## cubic BN, point defect Sb_{B}, charge +2, no free-carrier scattering, 1e20 defects/cm³
PBEsol (partly with r2SCAN force constants) + T-matrix and Boltzmann transport results
remark: the same calculation in r2SCAN missed its lab check on dopants that give free carriers; from a small supercell, whose images affect the defect strongly
average phonon-defect scattering rate at 3 THz due to the mass difference only: 3.0 ns⁻¹
average phonon-defect scattering rate at 4 THz due to the mass difference only: 16 ns⁻¹
average phonon-defect scattering rate at 6 THz due to the mass difference only: 700 ns⁻¹
average phonon-defect scattering rate at 8 THz due to the mass difference only: 230 ns⁻¹
average phonon-defect scattering rate at 12 THz due to the mass difference only: 64 ns⁻¹
average phonon-defect scattering rate at 16 THz due to the mass difference only: 60 ns⁻¹

## B4 ZnO, point defect F_{O}, charge +1, no free-carrier scattering, 1e20 defects/cm³
PBEsol (partly with r2SCAN force constants) + T-matrix and Boltzmann transport results
remark: the same calculation in r2SCAN missed its lab check on dopants that give free carriers; the longest shear waves are probably too slow
average phonon-defect scattering rate at 0.5 THz due to the mass difference only: 2.6e-05 ns⁻¹
average phonon-defect scattering rate at 1 THz due to the mass difference only: 0.00037 ns⁻¹

## rock-salt MgO, point defect Au_{Mg}, charge -1, no free-carrier scattering, 1e20 defects/cm³
PBEsol (partly with r2SCAN force constants) + T-matrix and Boltzmann transport results
remark: the same calculation in r2SCAN missed its lab check on dopants that give free carriers
average phonon-defect scattering rate at 2 THz due to the mass difference only: 14 ns⁻¹
average phonon-defect scattering rate at 3 THz due to the mass difference only: 620 ns⁻¹
average phonon-defect scattering rate at 4 THz due to the mass difference only: 150 ns⁻¹
average phonon-defect scattering rate at 6 THz due to the mass difference only: 44 ns⁻¹
average phonon-defect scattering rate at 8 THz due to the mass difference only: 25 ns⁻¹
average phonon-defect scattering rate at 12 THz due to the mass difference only: 20 ns⁻¹

## wurtzite AlN (P63mc), Re on Al's site, charge +2, 2 unpaired electrons, no free-carrier scattering, 1e20 defects/cm³
r2SCAN + T-matrix and Boltzmann transport results
remark: this method missed its lab check on dopants that give free carriers; leaves out scattering by the defect's spin or reorientation
average phonon-defect scattering rate at 2 THz due to the mass difference only: 7.4 ns⁻¹
average phonon-defect scattering rate at 3 THz due to the mass difference only: 130 ns⁻¹
average phonon-defect scattering rate at 4 THz due to the mass difference only: 550 ns⁻¹
average phonon-defect scattering rate at 6 THz due to the mass difference only: 88 ns⁻¹
average phonon-defect scattering rate at 8 THz due to the mass difference only: 56 ns⁻¹
average phonon-defect scattering rate at 12 THz due to the mass difference only: 76 ns⁻¹

## diamond cubic Si (Fd-3m), point defect Rh_{Si}, charge +1, no free-carrier scattering, 1e20 defects/cm³
PBEsol (partly with r2SCAN force constants) + T-matrix and Boltzmann transport results
remark: the same calculation in r2SCAN missed its lab check on dopants that give free carriers; from a small supercell, whose images affect the defect strongly
average phonon-defect scattering rate at 1 THz due to the mass difference only: 0.27 ns⁻¹
average phonon-defect scattering rate at 1.5 THz due to the mass difference only: 1.9 ns⁻¹
average phonon-defect scattering rate at 2 THz due to the mass difference only: 11 ns⁻¹
average phonon-defect scattering rate at 3 THz due to the mass difference only: 170 ns⁻¹
average phonon-defect scattering rate at 4 THz due to the mass difference only: 54 ns⁻¹
average phonon-defect scattering rate at 6 THz due to the mass difference only: 46 ns⁻¹

## zinc-blende BP (F-43m), point defect O_{P}, neutral, 1 unpaired electron, 1e20 defects/cm³
HSE06 (partly with r2SCAN force constants) + T-matrix and Boltzmann transport results
remark: the same calculation in r2SCAN missed its lab check; leaves out scattering by the defect's spin or reorientation; from a small supercell, whose images affect the defect strongly
average phonon-defect scattering rate at 1.5 THz due to the mass difference only: 0.0077 ns⁻¹
average phonon-defect scattering rate at 2 THz due to the mass difference only: 0.024 ns⁻¹
average phonon-defect scattering rate at 3 THz due to the mass difference only: 0.13 ns⁻¹
average phonon-defect scattering rate at 4 THz due to the mass difference only: 0.41 ns⁻¹
average phonon-defect scattering rate at 6 THz due to the mass difference only: 2.5 ns⁻¹
average phonon-defect scattering rate at 8 THz due to the mass difference only: 12 ns⁻¹

## cubic AlSb, point defect P_{Al}, neutral, 1e20 defects/cm³
r2SCAN + T-matrix and Boltzmann transport results
remark: this method missed its lab check
average phonon-defect scattering rate at 0.5 THz due to the mass difference only: 7.3e-05 ns⁻¹
average phonon-defect scattering rate at 1 THz due to the mass difference only: 0.0015 ns⁻¹
average phonon-defect scattering rate at 1.5 THz due to the mass difference only: 0.016 ns⁻¹
average phonon-defect scattering rate at 2 THz due to the mass difference only: 0.084 ns⁻¹
average phonon-defect scattering rate at 3 THz due to the mass difference only: 0.090 ns⁻¹

## 4H-SiC, point defect Na_{Si}, 4H polytype, quasi-cubic (k) Si site, neutral, 3 unpaired electrons, 1e20 defects/cm³
HSE06 (partly with r2SCAN force constants) + T-matrix and Boltzmann transport results
remark: the same calculation in r2SCAN missed its lab check; leaves out scattering by the defect's spin or reorientation; the change in the bonds probably reaches beyond the atoms calculated; from a small supercell, whose images affect the defect strongly
average phonon-defect scattering rate at 2 THz due to the mass difference only: 0.0023 ns⁻¹
average phonon-defect scattering rate at 3 THz due to the mass difference only: 0.012 ns⁻¹
average phonon-defect scattering rate at 4 THz due to the mass difference only: 0.040 ns⁻¹
average phonon-defect scattering rate at 6 THz due to the mass difference only: 0.23 ns⁻¹
average phonon-defect scattering rate at 8 THz due to the mass difference only: 1.3 ns⁻¹
average phonon-defect scattering rate at 12 THz due to the mass difference only: 7.4 ns⁻¹

## monoclinic HfO2, point defect Na_{Hf}, charge -3, no free-carrier scattering, 1e20 defects/cm³
HSE06 (partly with r2SCAN force constants) + T-matrix and Boltzmann transport results
remark: the same calculation in r2SCAN missed its lab check on dopants that give free carriers; the host's anharmonic force constants fit less well than usual
average phonon-defect scattering rate at 1.5 THz due to the mass difference only: 0.74 ns⁻¹
average phonon-defect scattering rate at 2 THz due to the mass difference only: 2.2 ns⁻¹
average phonon-defect scattering rate at 3 THz due to the mass difference only: 13 ns⁻¹
average phonon-defect scattering rate at 4 THz due to the mass difference only: 37 ns⁻¹
average phonon-defect scattering rate at 6 THz due to the mass difference only: 51 ns⁻¹
average phonon-defect scattering rate at 8 THz due to the mass difference only: 19 ns⁻¹

## cubic diamond (C), point defect Au_{C}, neutral, 3 unpaired electrons, 1e20 defects/cm³
PBEsol (partly with r2SCAN force constants) + T-matrix and Boltzmann transport results
remark: the same calculation in r2SCAN missed its lab check; leaves out scattering by the defect's spin or reorientation; from a small supercell, whose images affect the defect strongly
average phonon-defect scattering rate at 4 THz due to the mass difference only: 39 ns⁻¹
average phonon-defect scattering rate at 6 THz due to the mass difference only: 1500 ns⁻¹
average phonon-defect scattering rate at 8 THz due to the mass difference only: 180 ns⁻¹
average phonon-defect scattering rate at 12 THz due to the mass difference only: 69 ns⁻¹
average phonon-defect scattering rate at 16 THz due to the mass difference only: 54 ns⁻¹
average phonon-defect scattering rate at 24 THz due to the mass difference only: 80 ns⁻¹

## beta-Ga2O3, point defect Ca_{Ga}, octahedral Ga site, charge -1, no free-carrier scattering, 1e20 defects/cm³
r2SCAN + T-matrix and Boltzmann transport results
remark: this method missed its lab check on dopants that give free carriers
average phonon-defect scattering rate at 1.5 THz due to the mass difference only: 0.072 ns⁻¹
average phonon-defect scattering rate at 2 THz due to the mass difference only: 0.26 ns⁻¹
average phonon-defect scattering rate at 3 THz due to the mass difference only: 1.1 ns⁻¹
average phonon-defect scattering rate at 4 THz due to the mass difference only: 7.3 ns⁻¹
average phonon-defect scattering rate at 6 THz due to the mass difference only: 22 ns⁻¹

## diamond-cubic Ge, point defect Zn_{Ge}, charge -2, no free-carrier scattering, 1e20 defects/cm³
HSE06 (partly with r2SCAN force constants) + T-matrix and Boltzmann transport results
remark: the same calculation in r2SCAN missed its lab check on dopants that give free carriers
average phonon-defect scattering rate at 0.5 THz due to the mass difference only: 0.00010 ns⁻¹
average phonon-defect scattering rate at 1 THz due to the mass difference only: 0.0019 ns⁻¹
average phonon-defect scattering rate at 1.5 THz due to the mass difference only: 0.013 ns⁻¹
average phonon-defect scattering rate at 2 THz due to the mass difference only: 0.099 ns⁻¹
average phonon-defect scattering rate at 3 THz due to the mass difference only: 0.38 ns⁻¹
average phonon-defect scattering rate at 4 THz due to the mass difference only: 0.24 ns⁻¹